Compound, Space group, System, Method, Remark, Substitution energy [eV]
Cd2ZnTe3, P1, "Se substituting for Te (site 6 of 6), 1 in 12", DFT (PBEsol), -, -0.4
CuAu-ordered CuInS2, P-4m2, "Co replacing In, 1 in 8", PET-OMat-S+D3(BJ) (machine-learned potential), -, 1.0
WAl12, Im-3, "Hg replacing Al, 1 in 24", TM, doubtful: it includes the strain energy of another functional's geometry, 0.8
Y3Sc5N8, Cm, "As replacing N (site 4 of 8), 1 in 16", DFT-LDA, doubtful: it includes the strain energy of another functional's geometry, 4.9
CoNiSi4, Pmmn, "Fe replacing Co, 1 in 4", DFT (PBEsol), -, 0.3
Ti2In, Cmcm, "Ga replacing In, 1 in 12", PET-OMat-S (machine-learned potential), -, -0.5
SrTeO3, P2_1/c, "Se replacing Te, 1 in 8", DFT (r2SCAN), -, 0.3
Hf3Zr3CN3, P1, "Sn replacing Zr (next to 2 C and 4 N), 1 in 9", DFT (PBEsol), -, 5.6
SrHfV2O8, C2/m, "N substituting for O (site 2 of 3), 1 in 32", DFT (r2SCAN), -, 5.3
Cr2Rh, Fd-3m, "Mn replacing Cr, 1 in 16", MS0, -, 0.1
BiInMn2O6, R3, "Mg replacing Mn (site 1 of 2), 1 in 8", r²SCAN+rVV10, doubtful: it includes the strain energy of another functional's geometry, -1.5
hexagonal GaTe, P63/mmc, "P substituting for Te, 1 in 16", HSE06+D3(BJ), doubtful: it includes the strain energy of another functional's geometry, 1.1
La2Rh3AuSb4, C222, "Zr replacing La, 1 in 6", vdW-DF-cx, doubtful: it includes the strain energy of another functional's geometry, 2.8
PtTe, R-3m, "Nb replacing Pt, 1 in 14", r²SCAN+rVV10, -, 0.2
Cu2C3S3, P-1, "Si replacing C (site 3 of 3), 1 in 12", r²SCAN+rVV10, doubtful: it includes the strain energy of another functional's geometry, 1.1
Zr3GeO8, I-42m, "Ir replacing Ge, 1 in 4", DFT (r2SCAN), -, 5.4